Calculated properties

Within r2SCAN+rVV10 on rescaled rev-vdW-DF2 geometries, an interstitial N atom just below the stepped (211) surface of iridium (nitrogen overlayer of 9.6 atoms/nm² (7 per cell), most loosely bound atom at its most stable interstitial site within a depth of 2.15 Å, others left adsorbed) (remark: the same calculation in rev-vdW-DF2 missed its lab check on pure metals; reference state: metastable, as a structure with two adatoms bonded lies lower) is found to have an energy relative to adsorbed N of 1.08 eV. Within r2SCAN+rVV10, the removal of one surface atom as CBr2(g) on diamond(100)-(2×1), with one H on each dimer atom, after replacing 7.9 H per nm² by Br (surface unit cell of 1.01 nm²) (remark: not checked against measurements; an upper bound) is found to have a removal energy at the easiest site found, with any ligands taken from the surface of 8.42 eV. Within RPBE//rev-vdW-DF2, the cleavage of adsorbed SiC(CH3)(NCH3)2 into a surface-bound N,N'-dimethylacetamidinate ligand and one silicon adatom on Ni(111) (Me-amd: N,N'-dimethylacetamidinate) (remark: the saddle has no imaginary mode on a rigid slab) is found to have a forward barrier Ea,fwd, referenced to the adsorbed reactant of 0.17 eV. An O atom (in C4H10O2Sb; bonded to C and Sb; accepting an H bond from O) of the adsorbed product of the step O-H* + Sb(OEt)3 → O-Sb(OEt)2* + EtOH on α-cristobalite SiO2(101) with 4.9 single silanols per nm² (coverage 0.61 per nm²) was studied in PBEsol ΔSCF on r2SCAN+rVV10 geometries (remark: its lab check passed, but had no case like this; the product may have lower forms; less sure, as electrons probably drifted into a level that the hole pulls down), where its O 1s binding energy (referenced to the vacuum level of the adsorbate-free surface, calibrated to one measured line) equals 537.33 eV and its O 1s core-level shift with respect to the substrate line equals -0.61 eV. the cleavage of the Si–O bond by H3PO4 in water for the Si(OH)3-OSi(OH)3 cluster model of SiO2 (1 further explicit water, etchant at 1 mol/L, a second alternative to the lowest path found, associative path) was studied in r2SCAN-D4/SMD//B3LYP-D4 (remark: this method missed its lab check), where its ΔG‡(25 °C, largest rise from reactants or any earlier minimum) equals 78.5 kJ/mol. Within r²SCAN, a free-standing 0.86 nm diameter [0001] nanowire of Cu2Al3 [P-3m1] (20 atoms per repeat, as Al12Cu8, 300 K, current along the wire, by projection on atomic spheres) is found to have a proportion of the total ballistic conductance G_bal on atoms with reduced coordination of 80.0 %. Within CCSD(T) with measured sublimation enthalpies and rev-vdW-DF2's formation energy of the solid, the reaction TiF4(g) + 11/4 Si3H8(g) → TiSi2(s) + 1/2 SiF2(g) + 3 SiH3F(g) + H2(g) + 11/4 SiH4(g) is found to have a ΔH_rxn(298 K) of -1.88 eV. A lithium–fluorine defect pair (Li_Ga–F_i) in gallium nitride (GaN) (net spin moment: 0 μB for charge +1, 1 μB for charge 0) was studied in HISS (remark: the same atoms are lower as another defect; the spin is unsure; may be a broken-symmetry spin state; such barriers missed their lab check, and real ones can be far lower), where its classical hole capture barrier at charge 0 from the configuration coordinate diagram equals 0.00 eV and its ΔEb for h⁺ capture (Marcus), initial charge state 0 equals 0.01 eV. Within HSE06-D3(BJ)//r2SCAN+rVV10, the reaction Zr(NH2)4* → Zr vacancy + Zr(NH2)4(g) at a top Zr atom (originally bonded to 6 F; already out on the surface, 6.4 Å from its lattice site) on fluorinated (-111) surface of monoclinic ZrO2 with 18.0 F atoms per nm² (rebuilt surface, 1.33 nm² simulation cell) (remark: not checked against measurements; a state may be metastable; includes a rearrangement of the surface; the surface has many rebuilt forms, and lower ones may exist; the surface is metastable, as it has a lower form) is found to have a desorption energy of the etching product of 4.72 eV. Within LAK on r2SCAN geometries, a Ga atom (bonded to 4 O; 3.26 Å from the defect) at an O vacancy (charge +2; the missing O was bonded to 2 Ga and 1 Zn; nearest metals Zn at 1.6 Å, Ga at 2.2 Å, Ga at 2.6 Å, Zn at 3.2 Å and Ga at 3.3 Å) in amorphous Ga-Zn oxide (Ga:Zn = 1:1) (remark: such values missed their lab check; a learned potential made the glass; includes a lasting rearrangement of the glass) is found to have a C_Q(⁷¹Ga) of 22.7 MHz. Within rev-vdW-DF2 + harmonic transition-state theory, outward diffusion of H at the ferromagnetic Co(0001) surface (10.5×10¹⁴ H atoms/cm² adlayer (5 per cell), weakest-bound atom, others on the surface, most stable site 2.15–4.3 Å deep → most stable site ≤ 2.15 Å deep, no tunneling correction) (remark: not checked against measurements) is found to have a base-10 logarithm of the rate constant in s⁻¹ at 200 °C of 6.1, a base-10 logarithm of the rate constant in s⁻¹ at 300 °C of 7.3 and a base-10 logarithm of the rate constant in s⁻¹ at 400 °C of 8.2. Within r2SCAN+rVV10, a single W adatom on Ru(0001) with Ti in a quarter of its top layer (remark: the added element's arrangement is assumed) is found to have an adatom–Ru bond length (shortest) at the most stable site of 2.34 Å, a had at the global-minimum site (zero at the clean surface's outermost atom) of 1.60 Å, a Bader charge q in the most favorable site of 0.37 e and a magnitude of the Hirshfeld atomic spin population N↑ − N↓ of the adatom at the minimum-energy site of 0.00 μB. Within HSE, Fe on In's site in zinc-blende InP [F-43m] (charge -1, spin 2, about D2d symmetry, nucleus: In with 4 P at 2.56 Å, 8.34 Å from the atom with the most spin, mean of 4 alike) is found to have a ∫(ρ↑ − ρ↓) dV over the atom's Voronoi cell of 0.001 electrons and a local p-channel spin population (PAW-sphere projection) of 0.001 electrons. an Pt atom inserted into amorphous W36Si14N50 (optimized from starting points in the largest free-volume pockets, avg. over sites) was studied in RPBE on r2SCAN geometries (remark: the same calculation in r2SCAN missed its lab check; a learned potential made the glass; the glass settled further at some sites; single hops understate the barrier to diffusion), where its minimum single-hop barrier equals 1.11 eV and its insertion energy at the transition state of the easiest hop, with respect to bulk Pt equals 1.81 eV. The ligand transfer F* + CH3COOH → CH3COO* + HF, which hands CH3COO to a top Hf atom (originally bonded to 5 F and 3 O) on fluorinated (-111) surface of monoclinic HfO2 with 18.3 F atoms per nm² (surface unit cell of 1.31 nm²) was studied in ωB97M-V//r2SCAN+rVV10 (remark: not checked against measurements; the starting site has a lower form; the surface is metastable, as it has a lower form), where its energy of adsorption before the reaction step (negative if bound) equals -1.49 eV. Within PBEsol on HSE06+D3(BJ) geometries, an O vacancy (charge 0; 4.2 Å into the amorphous HfO2 from the interface; nearest its centre are Hf at 2.0 Å, O at 2.1 Å and Hf at 2.1 Å) in a stack of a-HfO2 on monolayer WS2 (remark: atoms' shifts narrowly missed their lab check; one small model of the interface) is found to have a mean defect-induced chemical shift of the oxygen 1s binding energy (initial state, 2 atoms, lower-valued of 2 environments at 3.0 Å from the defect centre) of -0.14 eV, a mean initial-state O 1s core-level shift (CLS) in binding energy due to the defect for 2 atoms at 3.0 Å from its centre (higher in value of 2 inequivalent sets there) of 0.05 eV, an initial-state ΔBE(O 1s) due to the defect (avg. of 3 atoms, 3.1 Å from defect center) of 0.04 eV, an initial-state Hf 4f BE with the defect minus that without it, for one atom 3.2 Å from the defect center of -0.29 eV, an initial-state O 1s BE with the defect minus that without it, for one atom 3.3 Å from the defect center of -0.21 eV and an initial-state Hf 4f BE with the defect minus that without it, for one atom 3.4 Å from the defect center of -0.11 eV. Within r2SCAN+rVV10 on r2SCAN geometries, an Ga atom inserted into amorphous HfO2 (charge state +3, averaged over cells) (remark: not checked against measurements; a learned potential made the glass; may be too low, as a lower state was found; a lower path may be missing; a saddle is unconfirmed) is found to have an activation barrier for moving 10 Å from the ground-state site of 3.74 eV. An O atom (bonded to 3 Ga; 3.48 Å from the defect) (the lower in coupling of 2 such) at an O vacancy (charge +2; the missing O was bonded to 3 Ga; nearest metals Ga at 2.2 Å, Ga at 2.6 Å, Ga at 2.9 Å, Ga at 3.1 Å and Ga at 3.1 Å) in amorphous In-Ga oxide (In:Ga = 1:5) was studied in r²SCAN (remark: such values missed their lab check; a learned potential made the glass), where its oxygen-17 quadrupolar coupling C_Q equals 5.62 MHz and its electric-field-gradient (EFG) asymmetry η equals 0.38. a freestanding HfO2 membrane with (001) faces and 6 cation layers, derived from the polar oIII polymorph (Pca2_1) (c-polar, 1×2 cell, 2 OH⁻ on the +P face and 2 H⁺ on the −P face, 1 La-for-Hf and 1 F-for-O per 52 Å² cell, dopants in the surface cation layer at the +P end) was studied in r2SCAN+rVV10 (remark: not checked against measurements), where its average bond-vector change from doping in cation layer 1, counting from the positively polarized face equals 0.28 Å, its average bond-vector change from doping in cation layer 2, counting from the positively polarized face equals 0.15 Å, its average bond-vector change from doping in cation layer 3, counting from the positively polarized face equals 0.04 Å, its average bond-vector change from doping in cation layer 4, counting from the positively polarized face equals 0.02 Å, its average bond-vector change from doping in cation layer 5, counting from the positively polarized face equals 0.01 Å and its average bond-vector change from doping in cation layer 6, counting from the positively polarized face equals 0.00 Å. Within PBE0-D3(BJ) on r2SCAN+rVV10 geometries, one He atom in Y2O3 with an amorphous structure (at one cell's bottleneck, in a ring of 4 Y and 4 O atoms, centred 2.01 Å from the nearest atom of the undisturbed glass, closest contact He to O 2.20 Å) (remark: not checked against measurements; a learned potential made the glass) is found to have a permeation barrier (highest point on the lowest-barrier path through the glass, relative to the free gas) of 0.58 eV and a diffusion barrier (highest point on the lowest-barrier path through the glass, relative to the lowest-energy site) of 0.44 eV. Within HSE, Mn on Si's site in Si2N2O [Cmc21] (charge -2, spin 5/2, about C1 symmetry, nucleus: Si with 1 O at 1.64 Å and 3 N at 1.65 to 1.75 Å, 3.07 Å from the atom with the most spin) is found to have a ∫(ρ↑ − ρ↓) dV over the atom's Voronoi cell of 0.012 electrons, a PAW-sphere s spin population of the atom of 0.002 electrons, a local p-channel spin population (PAW-sphere projection) of 0.003 electrons and a d-projected spin magnetization within the atom's PAW sphere of 0.003 electrons. Within ωB97M-V//ωB97X-D3(BJ), the gas-phase reaction CrO2Cl2 + CH3CH(CH3)OH → CrO2(CH3CH(CH3)O)Cl + HCl (remark: this method missed its lab check on transition metals' reaction enthalpies) is found to have a molar reaction enthalpy ΔrH at T = 298 K of -13.6 kJ/mol, a ΔG_rxn (100 °C, 1 bar) of -1.4 kJ/mol, a ΔG_rxn (200 °C, 1 bar) of 2.4 kJ/mol, a ΔG_rxn (300 °C, 1 bar) of 6.1 kJ/mol and a ΔG_rxn (400 °C, 1 bar) of 9.9 kJ/mol. Within LAK with a full core hole on r2SCAN geometries, an O atom (neighbours Ga at 1.86 Å (which has 4 O), Ga at 1.86 Å (5 O), In at 2.25 Å (6 O)) in amorphous In-Ga-Zn oxide (In:Ga:Zn = 1:2:1) (defect-free, quenched sample 7, 1 eV broadening, energy scale calibrated to ZnO's measured peak) (remark: not checked against measurements; a learned potential made the glass) is found to have a σ_peak (O K-edge absorption, 1st of 2 peaks) of 1.03 Mb and an O K-edge XAS peak cross-section (peak 2 of 2) of 0.97 Mb. Within r²SCAN, an O atom (bonded to 3 In and 1 Zn; 2.76 Å from the defect) at an O vacancy (charge +2; the missing O was bonded to 3 In; nearest metals In at 2.2 Å, In at 2.5 Å, In at 3.1 Å, Ga at 3.5 Å and In at 3.5 Å) in amorphous indium gallium zinc oxide with an atomic ratio of In:Ga:Zn = 3:1:1 (remark: not checked against measurements; a learned potential made the glass; without the cell's charged background, about 0.2 eV higher per unit of positive charge; with the core hole its sign may differ) is found to have an O 1s binding energy shift without final-state effects, relative to the O average in the defect-free film of 0.10 eV and an initial-state O 1s core-level binding energy shift relative to the same atom in the defect-free structure of 0.20 eV. Within DD-PBE0 on HSE06 geometries, interstitial nickel (Ni_i) in α-alumina (charge +1, spin 1/2, about Ci symmetry, nucleus: Al with 6 O at 1.84 to 2.01 Å and 1 Ni at 2.18 Å, 2.18 Å from the atom with the most spin, mean of 2 alike) is found to have a ²⁷Al quadrupolar coupling constant of -4.45 MHz and a ∫(ρ↑ − ρ↓) dV over the atom's Voronoi cell of -0.007 electrons. A Ga atom (bonded to 4 O; 2.90 Å from the defect) at an O vacancy (charge +2; the missing O was bonded to 4 In; nearest metals In at 2.5 Å, In at 2.6 Å, In at 2.7 Å, In at 2.8 Å and Ga at 2.9 Å) in a-InGaO (In:Ga = 3:1) was studied in HSE06 on r2SCAN geometries (remark: such values missed their lab check; a learned potential made the glass), where its C_Q(⁷¹Ga) equals 24.6 MHz. a V_O defect in the vicinity of the interface between Al2O3 and the As-terminated (001) surface of GaAs (5.9 Å into the amorphous Al2O3 from interface 1, the upper As-terminated (001) face of GaAs against Al2O3, total charge +1, reaction: H in the O vacancy → the vacancy + H on a nearby anion) was studied in r²SCAN (remark: one path at one site in one model; may include a change elsewhere in the stack; the products have a lower arrangement; not checked against measurements), where its reverse activation energy equals 0.82 eV and its energy of reaction (final minus initial state) equals 1.86 eV. Within PW6B95-D3(BJ)//ωB97X-D3(BJ), the product complex of the gas-phase silylation Mo(CH2CHCH2)Cp(CO)2 + SiH2Cl2 → Mo(SiHCl2)Cp(CO)2 + CH3CHCH2 (multiplicity = 1) (remark: not checked against measurements) is found to have an enthalpy relative to the separated reactants at 298 K of -67.5 kJ/mol. Within HSE, As on B's site next to Si on B's site in cubic BAs [F-43m] (in its lowest form at each charge) (remark: not checked against measurements) is found to have a defect relaxation volume for q = 0 of 30.0 Å³, a min. slope of formation energy vs. (001) biaxial tensile strain across orientational variants of the defect, charge 0 of -457 meV/%, a largest (most positive or least negative) strain derivative of the formation energy among defect orientations, (001) biaxial tension, q = 0 of -332 meV/%, a lowest slope of formation energy vs. tensile strain among defect orientations, uniaxial stress along [110], charge 0 of -234 meV/% and a strain derivative of the defect formation energy for uniaxial stress along [110] (tensile strain positive), charge state 0, maximum over defect orientations of -118 meV/%. Diffusion of the S_O-v_O complex in magnesium oxide (MgO) (path: the lowest for long-range travel, charge 0) was studied in r²SCAN (remark: a rival form or path lies close; not checked against measurements), where its lowest eigenvalue of the saddle-point elastic dipole tensor relative to the orientation-averaged ground state (positive for lattice expansion) equals 0.1 eV, its ΔP2 (ΔP1 ≤ ΔP2 ≤ ΔP3), principal values of the saddle-point elastic dipole minus the orientation-averaged ground-state dipole, positive = expansive equals 3.5 eV and its largest eigenvalue of ΔPij = Pij(saddle) − ⟨Pij(ground state)⟩ averaged over orientations (positive for lattice expansion) equals 22.3 eV. Within RPBE, (10-15)[1-210] STGB in hcp Ti (remark: not checked against measurements; the work of separation may be too high; may not be converged) is found to have a work of separation of the interface of 2.97 J m-2. Within LAK with a full core hole on r2SCAN geometries, an O atom (of a hydroxyl; neighbours Ga at 2.10 Å (which has 6 O), In at 2.29 Å (6 O), Zn at 2.32 Å (5 O); H at 0.989 Å; 0.99 Å from the defect) at interstitial H (charge +1; as a hydroxyl; nearest metals Ga at 2.5 Å, Zn at 2.6 Å, Zn at 2.8 Å, In at 2.9 Å and In at 2.9 Å) in amorphous indium gallium zinc oxide with an atomic ratio of In:Ga:Zn = 2:3:1 (1 eV broadening, energies calibrated against the measured ZnO peak) (remark: not checked against measurements; a learned potential made the glass) is found to have a σ_peak (O K-edge absorption, 1st of 2 peaks) of 1.13 Mb and an O K-edge XAS peak cross-section (peak 2 of 2) of 1.31 Mb.